Relaxed structures from a DFT study of Ti substituting for Al at the Σ7 (321)[-111] symmetric tilt grain boundary in CsCl-type NiAl

They can include metastable forms and reference structures, such as a clean host or a free molecule. Learned potentials proposed many of the starting structures, and made any amorphous part.

A periodic cell (Al101Ni102Ti), relaxed in r2SCAN with the first 30 atoms held:
204
Lattice="8.267 -6.1864 0 6.6136 6.1864 0 0 0 26.4882" pbc="T T T"
Ni 4.889 -1.065 0.619
Ni 9.85 -1.065 0.619
Al 2.415 -1.02 0.623
Al 7.375 -1.02 0.623
Al 12.336 -1.02 0.623
Ni 6.543 5.121 0.619
Al 7.396 -4.945 1.087
Al 4.09 1.241 1.087
Al 9.05 1.241 1.087
Ni 1.607 1.285 1.193
Ni 6.567 1.285 1.193
Ni 11.527 1.285 1.193
Al 2.444 1.019 24.663
Al 7.404 1.019 24.663
Al 12.364 1.019 24.663
Ni 3.351 -1.249 24.97
Al 5.839 -1.201 24.968
Ni 8.311 -1.249 24.97
Al 10.8 -1.201 24.968
Ni 13.272 -1.249 24.97
Al 7.493 4.985 24.968
Ni 8.145 -5.233 25.117
Ni 4.839 0.953 25.117
Ni 9.799 0.953 25.117
Ni 6.596 -3.211 26.038
Al 9.125 -3.242 26.006
Al 5.818 2.944 26.006
Al 10.779 2.944 26.006
Ni 3.29 2.975 26.038
Ni 8.25 2.975 26.038
Ni 6.433 -2.782 2.071
Ni 11.392 -2.783 2.065
Al 3.997 -2.745 2.138
Al 8.956 -2.746 2.136
Al 5.65 3.441 2.134
Ni 8.085 3.405 2.069
Al 0.768 -0.502 2.795
Ni 3.264 -0.47 2.772
Al 5.729 -0.505 2.797
Ni 8.225 -0.475 2.777
Al 10.689 -0.504 2.794
Ni 13.184 -0.471 2.774
Ni 8.146 -4.513 3.529
Ni 4.84 1.671 3.522
Ni 9.797 1.671 3.526
Al 2.371 1.671 3.552
Al 7.332 1.669 3.553
Al 12.292 1.671 3.556
Al 7.348 -2.29 4.322
Al 12.306 -2.291 4.312
Al 8.999 3.897 4.316
Ni 4.881 -2.298 4.365
Ni 9.846 -2.299 4.355
Ni 6.533 3.891 4.353
Ni 1.575 -0.081 5.068
Al 4.051 -0.083 5.081
Ni 6.536 -0.086 5.073
Al 9.014 -0.086 5.09
Ni 11.497 -0.09 5.067
Al 13.974 -0.081 5.088
Ni 3.221 2.128 5.85
Al 5.699 2.114 5.849
Al 10.656 2.106 5.85
Ni 6.53 -4.06 5.861
Al 9.006 -4.069 5.861
Ni 8.182 2.122 5.855
Ni 3.255 -1.869 6.606
Ni 8.205 -1.862 6.616
Al 10.679 -1.853 6.634
Al 5.727 -1.848 6.643
Ni 4.902 4.314 6.598
Al 7.376 4.337 6.619
Al 12.294 0.346 7.339
Al 2.374 0.358 7.342
Al 7.33 0.352 7.347
Ni 8.15 -5.842 7.393
Ni 9.797 0.339 7.399
Ni 4.833 0.353 7.367
Al 7.363 -3.624 8.145
Al 4.05 2.561 8.141
Al 9.017 2.56 8.144
Ni 4.878 -3.606 8.156
Ni 9.84 -3.583 8.193
Ni 6.539 2.605 8.174
Al 4.107 -1.398 8.949
Ni 11.574 -1.427 8.915
Ni 8.266 4.756 8.879
Ni 6.615 -1.42 8.96
Al 9.057 -1.391 8.975
Al 5.747 4.787 8.951
Al 8.972 -5.464 9.627
Al 10.626 0.734 9.628
Ni 3.133 0.76 9.603
Al 5.661 0.762 9.585
Ni 8.09 0.79 9.592
Ni 13.049 0.763 9.589
Ni 8.246 -3.16 10.414
Al 5.769 -3.14 10.428
Ni 4.926 3.034 10.408
Ni 9.9 3.053 10.413
Al 10.716 -3.058 10.488
Al 7.401 3.139 10.483
Al 2.471 -1.011 11.371
Ni 5.044 -0.998 11.377
Al 7.493 -1.019 11.446
Al 12.448 -1.017 11.428
Al 7.388 -4.982 11.722
Al 4.084 1.192 11.72
Ni 6.557 1.233 11.693
Al 9.041 1.217 11.715
Ni 1.609 1.257 11.719
Ni 11.519 1.254 11.729
Ni 10.045 -0.949 11.871
Ni 6.731 5.249 11.958
Al 4.127 -2.869 12.728
Al 5.773 3.234 12.749
Ni 6.604 -2.954 12.764
Ni 11.604 -2.974 12.805
Al 9.056 -2.945 12.762
Ni 8.314 3.232 12.806
Ni 8.324 -5.124 13.868
Al 2.518 1.018 13.855
Al 7.495 1.042 13.851
Al 12.456 1.042 13.86
Ni 5.028 1.102 13.856
Ni 9.983 1.104 13.857
Al 5.813 -1.224 14.301
Al 10.772 -1.213 14.316
Ni 8.293 -1.28 14.41
Ni 13.26 -1.269 14.41
Al 7.471 4.94 14.363
Ni 3.326 -1.284 14.49
Ni 6.785 -3.398 15.305
Ni 3.467 2.806 15.319
Ni 8.432 2.776 15.332
Al 9.219 -3.436 15.383
Al 5.917 2.773 15.391
Al 10.873 2.768 15.369
Ni 1.683 0.473 16.03
Ti 4.189 0.521 16.026
Ni 6.66 0.485 16.008
Al 9.147 0.51 16.031
Ni 11.605 0.49 16.011
Al 14.094 0.512 16.041
Al 2.564 -1.679 16.83
Ni 5.075 -1.663 16.776
Al 7.538 -1.66 16.793
Ni 10.026 -1.654 16.767
Al 12.496 -1.655 16.799
Ni 6.715 4.531 16.797
Al 5.873 -3.892 17.562
Ni 8.328 -3.875 17.609
Al 2.554 2.313 17.579
Ni 5.022 2.314 17.613
Al 7.523 2.297 17.575
Ni 9.996 2.294 17.609
Al 0.9 0.097 18.346
Ni 3.375 0.101 18.326
Al 5.868 0.094 18.343
Ni 8.348 0.089 18.315
Al 10.822 0.087 18.336
Ni 13.296 0.095 18.318
Al 4.216 -2.101 19.106
Ni 6.694 -2.121 19.105
Al 9.177 -2.104 19.106
Ni 11.655 -2.107 19.114
Al 5.87 4.085 19.118
Ni 8.341 4.068 19.127
Al 7.501 -4.327 19.884
Ni 9.968 -4.309 19.87
Al 4.194 1.86 19.887
Ni 6.666 1.875 19.865
Al 9.154 1.856 19.883
Ni 11.625 1.878 19.852
Al 2.585 -0.347 20.604
Al 7.546 -0.35 20.591
Ni 10.041 -0.337 20.648
Al 12.505 -0.343 20.596
Ni 5.082 -0.339 20.654
Ni 6.73 5.85 20.653
Al 5.867 -2.555 21.394
Ni 8.348 -2.593 21.439
Al 10.826 -2.554 21.396
Ni 5.039 3.595 21.445
Al 7.518 3.629 21.402
Ni 10.001 3.594 21.439
Ni 6.611 -4.756 22.158
Al 9.131 -4.788 22.221
Ni 3.304 1.431 22.163
Al 5.826 1.397 22.218
Ni 8.266 1.428 22.158
Al 10.785 1.399 22.215
Ni 1.835 -0.779 22.848
Ni 6.799 -0.78 22.845
Ni 11.756 -0.776 22.845
Al 4.258 -0.724 22.881
Al 9.218 -0.724 22.88
Al 5.91 5.464 22.883
Al 7.478 -3.126 23.731
Ni 4.994 -3.028 23.659
Ni 9.954 -3.026 23.659
Al 4.172 3.06 23.733
Al 9.133 3.058 23.731
Ni 6.648 3.158 23.661

A periodic cell (Al101Ni102Ti), relaxed in r2SCAN with the first 30 atoms held:
204
Lattice="8.267 -6.1864 0 6.6136 6.1864 0 0 0 26.4882" pbc="T T T"
Ni 4.889 -1.065 0.619
Ni 9.85 -1.065 0.619
Al 2.415 -1.02 0.623
Al 7.375 -1.02 0.623
Al 12.336 -1.02 0.623
Ni 6.543 5.121 0.619
Al 7.396 -4.945 1.087
Al 4.09 1.241 1.087
Al 9.05 1.241 1.087
Ni 1.607 1.285 1.193
Ni 6.567 1.285 1.193
Ni 11.527 1.285 1.193
Al 2.444 1.019 24.663
Al 7.404 1.019 24.663
Al 12.364 1.019 24.663
Ni 3.351 -1.249 24.97
Al 5.839 -1.201 24.968
Ni 8.311 -1.249 24.97
Al 10.8 -1.201 24.968
Ni 13.272 -1.249 24.97
Al 7.493 4.985 24.968
Ni 8.145 -5.233 25.117
Ni 4.839 0.953 25.117
Ni 9.799 0.953 25.117
Ni 6.596 -3.211 26.038
Al 9.125 -3.242 26.006
Al 5.818 2.944 26.006
Al 10.779 2.944 26.006
Ni 3.29 2.975 26.038
Ni 8.25 2.975 26.038
Ni 6.431 -2.782 2.07
Ni 11.39 -2.782 2.069
Al 3.995 -2.744 2.138
Al 8.954 -2.744 2.137
Al 5.648 3.442 2.137
Ni 8.084 3.404 2.069
Al 0.766 -0.502 2.796
Ni 3.262 -0.469 2.775
Al 5.726 -0.503 2.797
Ni 8.222 -0.47 2.775
Al 10.686 -0.502 2.796
Ni 13.183 -0.469 2.774
Ni 8.142 -4.512 3.527
Ni 4.836 1.674 3.527
Ni 9.795 1.673 3.528
Al 2.367 1.673 3.555
Al 7.328 1.672 3.556
Al 12.287 1.673 3.556
Al 7.341 -2.287 4.319
Al 12.301 -2.287 4.317
Al 8.995 3.899 4.318
Ni 4.875 -2.294 4.362
Ni 9.836 -2.295 4.36
Ni 6.529 3.893 4.359
Ni 1.57 -0.081 5.07
Al 4.047 -0.08 5.089
Ni 6.53 -0.081 5.072
Al 9.008 -0.081 5.091
Ni 11.49 -0.082 5.071
Al 13.968 -0.08 5.09
Ni 6.522 -4.058 5.859
Al 8.998 -4.071 5.859
Ni 3.215 2.129 5.856
Al 5.692 2.115 5.858
Ni 8.175 2.128 5.859
Al 10.651 2.115 5.858
Ni 3.243 -1.866 6.609
Ni 8.203 -1.865 6.609
Al 5.715 -1.846 6.635
Al 10.675 -1.846 6.635
Ni 4.895 4.321 6.606
Al 7.368 4.34 6.631
Al 2.364 0.358 7.343
Al 7.324 0.358 7.346
Al 12.284 0.357 7.345
Ni 8.136 -5.841 7.396
Ni 4.828 0.347 7.395
Ni 9.79 0.347 7.398
Al 7.352 -3.62 8.146
Al 4.044 2.567 8.142
Al 9.006 2.566 8.147
Ni 4.872 -3.584 8.183
Ni 9.83 -3.581 8.186
Ni 6.526 2.606 8.184
Ni 6.605 -1.421 8.915
Ni 11.565 -1.419 8.916
Ni 8.259 4.766 8.905
Al 4.087 -1.388 8.969
Al 9.046 -1.388 8.969
Al 5.738 4.797 8.964
Al 8.96 -5.453 9.625
Al 5.654 0.737 9.623
Al 10.614 0.739 9.628
Ni 3.115 0.79 9.591
Ni 8.076 0.788 9.594
Ni 13.035 0.787 9.594
Ni 8.226 -3.152 10.413
Ni 4.914 3.03 10.403
Ni 9.875 3.04 10.413
Al 5.738 -3.062 10.477
Al 10.7 -3.053 10.48
Al 7.389 3.138 10.484
Al 2.497 -1.011 11.409
Al 7.468 -1.017 11.414
Al 12.436 -1.015 11.421
Al 7.38 -4.983 11.718
Al 4.071 1.205 11.715
Ni 6.56 1.246 11.717
Al 9.031 1.207 11.718
Ni 1.598 1.261 11.714
Ni 11.517 1.252 11.724
Ni 5.065 -0.957 11.836
Ni 10.033 -0.952 11.854
Ni 6.725 5.241 11.922
Al 5.746 3.233 12.749
Ni 6.617 -2.973 12.787
Ni 11.581 -2.973 12.795
Al 4.087 -2.934 12.755
Al 9.05 -2.934 12.763
Ni 8.268 3.211 12.799
Al 2.528 0.998 13.847
Ni 8.332 -5.106 13.857
Ni 5.022 1.049 13.85
Al 7.497 1.02 13.863
Al 12.456 1.034 13.863
Ni 9.977 1.086 13.859
Al 5.82 -1.24 14.318
Al 10.768 -1.227 14.321
Al 7.473 4.944 14.343
Ni 3.347 -1.285 14.446
Ni 8.295 -1.283 14.445
Ni 13.261 -1.277 14.407
Ni 6.791 -3.391 15.308
Ni 3.478 2.761 15.297
Ni 8.447 2.784 15.319
Al 9.228 -3.44 15.384
Al 5.932 2.727 15.37
Al 10.878 2.762 15.376
Ni 1.703 0.469 16.014
Al 4.193 0.503 16.041
Ni 6.654 0.459 16.017
Al 9.144 0.508 16.041
Ni 11.605 0.494 16.011
Al 14.121 0.524 16.035
Al 2.589 -1.667 16.806
Ni 5.077 -1.67 16.776
Al 7.537 -1.67 16.807
Ni 10.023 -1.664 16.778
Ti 12.487 -1.672 16.753
Ni 6.731 4.514 16.77
Al 5.874 -3.894 17.563
Ni 8.336 -3.881 17.614
Al 2.563 2.281 17.568
Ni 5.039 2.297 17.603
Al 7.531 2.291 17.566
Ni 9.995 2.31 17.606
Al 0.904 0.085 18.336
Ni 3.384 0.08 18.321
Al 5.865 0.081 18.339
Ni 8.335 0.089 18.323
Al 10.817 0.097 18.341
Ni 13.303 0.09 18.313
Al 4.22 -2.11 19.11
Ni 6.695 -2.122 19.109
Al 9.183 -2.109 19.11
Ni 11.664 -2.118 19.087
Al 5.879 4.076 19.11
Ni 8.353 4.065 19.11
Al 7.507 -4.332 19.887
Ni 9.973 -4.32 19.866
Al 4.198 1.857 19.879
Ni 6.672 1.866 19.858
Al 9.159 1.854 19.883
Ni 11.63 1.88 19.86
Al 2.588 -0.352 20.595
Al 7.548 -0.351 20.596
Al 12.507 -0.352 20.589
Ni 5.082 -0.341 20.645
Ni 10.037 -0.34 20.652
Ni 6.738 5.844 20.651
Al 5.869 -2.558 21.397
Ni 8.349 -2.597 21.439
Al 10.828 -2.559 21.394
Ni 5.045 3.589 21.441
Al 7.522 3.626 21.394
Ni 10.004 3.592 21.44
Ni 6.614 -4.762 22.16
Al 9.134 -4.793 22.22
Ni 3.307 1.428 22.158
Al 5.829 1.395 22.215
Ni 8.267 1.427 22.162
Al 10.787 1.395 22.215
Ni 1.841 -0.784 22.846
Ni 6.798 -0.783 22.845
Ni 11.759 -0.782 22.843
Al 4.26 -0.725 22.879
Al 9.219 -0.727 22.881
Al 5.914 5.456 22.878
Al 7.48 -3.128 23.731
Ni 4.996 -3.029 23.658
Ni 9.956 -3.028 23.659
Al 4.174 3.058 23.73
Al 9.135 3.058 23.731
Ni 6.651 3.155 23.662

A periodic cell (Al101Ni102Ti), relaxed in r2SCAN with the first 30 atoms held:
204
Lattice="8.267 -6.1864 0 6.6136 6.1864 0 0 0 26.4882" pbc="T T T"
Ni 4.889 -1.065 0.619
Ni 9.85 -1.065 0.619
Al 2.415 -1.02 0.623
Al 7.375 -1.02 0.623
Al 12.336 -1.02 0.623
Ni 6.543 5.121 0.619
Al 7.396 -4.945 1.087
Al 4.09 1.241 1.087
Al 9.05 1.241 1.087
Ni 1.607 1.285 1.193
Ni 6.567 1.285 1.193
Ni 11.527 1.285 1.193
Al 2.444 1.019 24.663
Al 7.404 1.019 24.663
Al 12.364 1.019 24.663
Ni 3.351 -1.249 24.97
Al 5.839 -1.201 24.968
Ni 8.311 -1.249 24.97
Al 10.8 -1.201 24.968
Ni 13.272 -1.249 24.97
Al 7.493 4.985 24.968
Ni 8.145 -5.233 25.117
Ni 4.839 0.953 25.117
Ni 9.799 0.953 25.117
Ni 6.596 -3.211 26.038
Al 9.125 -3.242 26.006
Al 5.818 2.944 26.006
Al 10.779 2.944 26.006
Ni 3.29 2.975 26.038
Ni 8.25 2.975 26.038
Al 4.001 -2.753 2.135
Ni 6.437 -2.789 2.074
Al 8.96 -2.754 2.139
Ni 11.394 -2.789 2.068
Al 5.651 3.434 2.131
Ni 8.086 3.397 2.062
Al 0.772 -0.515 2.794
Ni 3.267 -0.48 2.77
Al 5.733 -0.517 2.795
Ni 8.226 -0.486 2.775
Al 10.692 -0.519 2.798
Ni 13.188 -0.485 2.778
Ni 8.153 -4.532 3.53
Ni 4.846 1.659 3.52
Al 7.338 1.654 3.546
Ni 9.804 1.654 3.519
Al 2.377 1.655 3.553
Al 12.299 1.652 3.555
Al 7.355 -2.315 4.323
Al 12.315 -2.312 4.318
Ni 6.545 3.866 4.344
Al 9.005 3.876 4.307
Ni 4.887 -2.318 4.357
Ni 9.855 -2.325 4.365
Ni 1.585 -0.11 5.068
Al 4.062 -0.106 5.073
Ni 6.553 -0.11 5.067
Al 9.023 -0.115 5.082
Ni 11.51 -0.118 5.077
Al 13.985 -0.112 5.093
Al 5.713 2.09 5.844
Ni 8.193 2.09 5.843
Al 10.667 2.078 5.834
Ni 6.537 -4.1 5.863
Al 9.013 -4.108 5.858
Ni 3.236 2.097 5.856
Ni 3.262 -1.901 6.589
Al 5.74 -1.88 6.624
Ni 8.218 -1.898 6.617
Al 10.693 -1.886 6.649
Ni 4.907 4.282 6.61
Al 7.381 4.3 6.613
Al 2.391 0.319 7.345
Ni 4.859 0.328 7.346
Ni 8.167 -5.893 7.41
Al 7.353 0.315 7.353
Ni 9.815 0.316 7.369
Al 12.31 0.299 7.352
Ni 4.887 -3.654 8.13
Al 7.382 -3.679 8.147
Al 9.019 2.516 8.133
Ni 9.848 -3.643 8.171
Al 4.063 2.522 8.153
Ni 6.545 2.561 8.168
Ni 6.613 -1.485 8.921
Al 4.102 -1.445 8.895
Ni 8.262 4.709 8.868
Ni 11.578 -1.472 8.969
Al 9.075 -1.439 8.958
Al 5.757 4.729 8.979
Ni 3.168 0.71 9.636
Al 5.701 0.72 9.575
Ni 8.133 0.729 9.62
Al 10.637 0.713 9.604
Ni 13.065 0.694 9.61
Al 8.993 -5.5 9.652
Al 5.788 -3.237 10.395
Ni 8.265 -3.179 10.427
Ni 9.906 2.999 10.396
Al 10.736 -3.198 10.451
Ni 4.926 2.934 10.456
Al 7.403 3.07 10.485
Ni 5.007 -1.098 11.164
Al 2.432 -1.08 11.339
Al 12.449 -1.056 11.446
Al 7.444 -1.049 11.385
Ni 10.002 -1.028 11.407
Al 7.384 -4.998 11.744
Ni 6.561 1.182 11.738
Ni 11.491 1.209 11.743
Ni 1.612 1.202 11.779
Al 9.048 1.174 11.756
Ti 4.131 1.011 11.867
Ni 6.702 5.215 11.9
Al 9.07 -2.894 12.742
Al 4.137 -2.835 12.71
Ni 11.567 -2.977 12.759
Ni 6.616 -2.938 12.756
Al 5.766 3.223 12.773
Ni 8.323 3.23 12.809
Ni 8.306 -5.076 13.894
Al 2.491 1.097 13.95
Al 7.484 1.093 13.905
Al 12.44 1.097 13.876
Ni 9.969 1.191 13.895
Ni 5.017 1.182 13.994
Al 10.745 -1.153 14.245
Al 5.802 -1.14 14.265
Al 7.469 4.991 14.333
Ni 13.24 -1.224 14.385
Ni 3.353 -1.181 14.46
Ni 8.273 -1.239 14.452
Ni 6.757 -3.327 15.299
Ni 3.472 2.884 15.316
Ni 8.427 2.864 15.339
Al 9.195 -3.371 15.381
Al 5.924 2.851 15.423
Al 10.863 2.855 15.367
Al 9.119 0.563 16.04
Ni 11.572 0.553 16.011
Al 14.067 0.563 16.046
Ni 1.639 0.532 16.07
Ni 6.624 0.544 16.071
Al 4.149 0.571 16.095
Al 2.567 -1.604 16.821
Ni 5.066 -1.602 16.786
Al 7.523 -1.613 16.805
Ni 10.023 -1.607 16.75
Al 12.483 -1.591 16.795
Ni 6.714 4.59 16.81
Al 5.855 -3.838 17.557
Ni 8.32 -3.837 17.607
Al 2.547 2.359 17.566
Ni 5.016 2.368 17.619
Al 7.517 2.354 17.584
Ni 9.98 2.357 17.6
Ni 3.35 0.146 18.343
Ni 8.316 0.138 18.312
Al 10.803 0.134 18.333
Ni 13.279 0.141 18.322
Al 0.879 0.139 18.367
Al 5.841 0.138 18.36
Al 4.204 -2.063 19.11
Ni 6.68 -2.081 19.102
Al 9.165 -2.061 19.1
Ni 11.642 -2.074 19.104
Al 5.857 4.128 19.121
Ni 8.338 4.111 19.125
Ni 11.616 1.912 19.848
Al 7.491 -4.291 19.884
Ni 9.965 -4.267 19.863
Al 4.185 1.901 19.891
Ni 6.657 1.918 19.866
Al 9.147 1.893 19.881
Al 2.574 -0.313 20.608
Al 7.534 -0.317 20.594
Ni 10.024 -0.307 20.642
Al 12.492 -0.314 20.597
Ni 5.064 -0.304 20.655
Ni 6.719 5.883 20.664
Ni 8.344 -2.565 21.437
Al 5.86 -2.527 21.393
Al 10.821 -2.523 21.396
Ni 5.038 3.623 21.448
Ni 9.996 3.62 21.44
Al 7.514 3.66 21.405
Al 9.128 -4.763 22.216
Ni 6.607 -4.732 22.156
Al 5.822 1.419 22.216
Al 10.781 1.419 22.207
Ni 3.3 1.456 22.161
Ni 8.261 1.452 22.156
Ni 6.794 -0.759 22.848
Ni 1.833 -0.754 22.854
Ni 11.754 -0.756 22.851
Al 4.256 -0.702 22.887
Al 9.216 -0.702 22.883
Al 5.908 5.488 22.89
Al 7.477 -3.116 23.73
Ni 4.993 -3.019 23.655
Ni 9.954 -3.017 23.659
Al 4.17 3.07 23.734
Al 9.131 3.067 23.731
Ni 6.646 3.167 23.662

A slab (Al101Ni102Ti), relaxed in r2SCAN with the first 30 atoms held:
204
Lattice="8.267 -6.1864 0 6.6136 6.1864 0 0 0 38.38" pbc="T T F"
Al 2.469 1.008 17.353
Al 7.429 1.008 17.353
Al 12.389 1.008 17.353
Ni 3.372 -1.266 17.664
Ni 8.333 -1.266 17.664
Ni 13.293 -1.266 17.664
Al 5.861 -1.213 17.665
Al 10.822 -1.213 17.665
Al 7.515 4.973 17.665
Ni 8.164 -5.253 17.869
Ni 4.858 0.933 17.869
Ni 9.818 0.933 17.869
Al 9.157 -3.253 18.703
Ni 6.627 -3.219 18.742
Al 5.85 2.933 18.703
Al 10.81 2.933 18.703
Ni 3.32 2.967 18.742
Ni 8.281 2.967 18.742
Ni 4.914 -1.077 19.807
Ni 9.875 -1.077 19.807
Al 2.439 -1.022 19.806
Al 7.399 -1.022 19.806
Al 12.36 -1.022 19.806
Ni 6.568 5.109 19.807
Al 7.417 -4.951 20.29
Al 4.11 1.235 20.29
Al 9.071 1.235 20.29
Ni 1.628 1.28 20.394
Ni 6.588 1.28 20.394
Ni 11.548 1.28 20.394
Al 2.485 0.938 6.471
Al 7.517 0.941 6.474
Al 12.447 0.958 6.484
Ni 8.266 -5.295 6.644
Ni 4.963 0.884 6.555
Ni 9.938 0.91 6.643
Al 5.912 -1.271 7.106
Al 10.842 -1.229 7.104
Al 7.516 4.93 7.114
Ni 3.389 -1.219 7.256
Ni 8.374 -1.171 7.311
Ni 13.308 -1.163 7.309
Al 9.182 -3.418 7.824
Al 5.879 2.772 7.81
Ni 6.74 -3.42 7.944
Ni 3.415 2.791 7.925
Ni 8.381 2.77 7.927
Al 10.844 2.757 7.851
Ti 4.228 0.528 8.66
Ni 1.711 0.549 8.777
Al 9.179 0.548 8.797
Al 14.123 0.539 8.799
Ni 6.704 0.557 8.764
Ni 11.641 0.554 8.781
Al 2.564 -1.689 9.477
Ni 5.063 -1.715 9.456
Al 7.536 -1.673 9.492
Ni 10.02 -1.699 9.458
Al 12.49 -1.682 9.487
Ni 6.707 4.478 9.468
Al 5.9 -3.885 10.247
Al 2.587 2.31 10.231
Ni 5.082 2.302 10.238
Al 7.55 2.304 10.235
Ni 8.384 -3.873 10.266
Ni 10.047 2.302 10.276
Al 0.911 0.08 11.032
Ni 3.388 0.081 10.995
Al 5.874 0.081 11.024
Ni 8.362 0.08 11.048
Al 10.832 0.078 11.037
Ni 13.307 0.075 11.036
Al 4.233 -2.108 11.794
Ni 6.713 -2.129 11.782
Al 9.194 -2.116 11.8
Ni 11.667 -2.126 11.776
Al 5.885 4.067 11.799
Ni 8.361 4.054 11.776
Ni 9.999 -4.317 12.546
Al 4.221 1.85 12.539
Al 7.529 -4.331 12.558
Ni 6.693 1.868 12.551
Al 9.181 1.858 12.561
Ni 11.654 1.873 12.552
Al 2.597 -0.359 13.282
Al 7.553 -0.361 13.294
Al 12.514 -0.361 13.292
Ni 5.086 -0.34 13.336
Ni 10.04 -0.335 13.338
Ni 6.735 5.846 13.334
Al 5.887 -2.557 14.082
Ni 8.365 -2.603 14.131
Al 10.845 -2.561 14.076
Ni 5.058 3.58 14.125
Al 7.539 3.628 14.079
Ni 10.02 3.588 14.128
Ni 6.633 -4.762 14.836
Ni 3.328 1.425 14.827
Ni 8.289 1.425 14.839
Al 9.157 -4.797 14.897
Al 5.85 1.389 14.897
Al 10.81 1.391 14.902
Ni 1.854 -0.791 15.536
Ni 6.818 -0.791 15.544
Ni 11.773 -0.794 15.536
Al 4.277 -0.727 15.575
Al 9.239 -0.73 15.576
Al 5.93 5.454 15.574
Ni 5.026 -3.038 16.348
Ni 9.986 -3.037 16.345
Ni 6.68 3.147 16.346
Al 7.508 -3.151 16.429
Al 4.201 3.035 16.427
Al 9.161 3.038 16.428
Al 4.008 -2.751 21.327
Ni 6.446 -2.78 21.26
Al 8.968 -2.751 21.327
Ni 11.405 -2.78 21.259
Al 5.661 3.436 21.326
Ni 8.099 3.406 21.26
Al 0.785 -0.502 21.992
Ni 3.281 -0.479 21.967
Al 5.745 -0.502 21.992
Ni 8.241 -0.479 21.967
Al 10.706 -0.502 21.992
Ni 13.202 -0.479 21.967
Ni 8.153 -4.515 22.727
Ni 4.847 1.671 22.727
Ni 9.807 1.671 22.727
Al 2.382 1.669 22.752
Al 7.342 1.669 22.752
Al 12.302 1.669 22.752
Ni 4.891 -2.286 23.544
Al 7.354 -2.288 23.515
Ni 9.851 -2.286 23.543
Al 12.314 -2.288 23.515
Ni 6.544 3.901 23.543
Al 9.007 3.899 23.516
Ni 1.59 -0.087 24.286
Al 4.061 -0.08 24.293
Ni 6.55 -0.087 24.286
Al 9.021 -0.08 24.293
Ni 11.51 -0.087 24.286
Al 13.981 -0.08 24.293
Al 9 -4.068 25.035
Al 5.693 2.119 25.035
Al 10.653 2.119 25.035
Ni 6.523 -4.063 25.052
Ni 3.216 2.124 25.052
Ni 8.176 2.124 25.052
Ni 3.231 -1.849 25.814
Al 5.712 -1.846 25.832
Ni 8.191 -1.849 25.814
Al 10.672 -1.846 25.832
Ni 4.884 4.338 25.814
Al 7.365 4.34 25.832
Ni 8.176 -5.824 26.602
Al 2.396 0.36 26.588
Ni 4.869 0.362 26.602
Al 7.356 0.36 26.588
Ni 9.829 0.362 26.602
Al 12.316 0.36 26.588
Ni 4.846 -3.621 27.323
Al 7.336 -3.621 27.339
Ni 9.806 -3.621 27.324
Al 4.03 2.566 27.339
Ni 6.499 2.565 27.323
Al 8.99 2.566 27.339
Al 4.061 -1.401 28.136
Ni 6.554 -1.397 28.135
Al 9.021 -1.401 28.136
Ni 11.514 -1.397 28.135
Al 5.715 4.786 28.136
Ni 8.207 4.79 28.135
Al 9.004 -5.382 28.885
Ni 3.229 0.773 28.905
Al 5.698 0.805 28.884
Ni 8.189 0.773 28.905
Al 10.658 0.805 28.885
Ni 13.149 0.773 28.905
Al 5.677 -3.17 29.576
Ni 8.15 -3.156 29.598
Al 10.637 -3.17 29.576
Ni 4.844 3.03 29.598
Al 7.331 3.016 29.576
Ni 9.804 3.03 29.598
Ni 4.91 -0.939 30.439
Ni 9.87 -0.939 30.439
Ni 6.563 5.248 30.438
Al 2.399 -0.943 30.556
Al 7.359 -0.943 30.557
Al 12.319 -0.943 30.557
Ni 1.572 1.299 31.059
Ni 6.533 1.299 31.058
Ni 11.493 1.299 31.059
Al 7.365 -4.97 31.259
Al 4.058 1.217 31.259
Al 9.018 1.217 31.259
Ni 6.455 -2.83 31.722
Ni 11.415 -2.83 31.722
Ni 8.109 3.357 31.722
Al 4.021 -2.767 31.887
Al 8.981 -2.767 31.887
Al 5.674 3.42 31.887
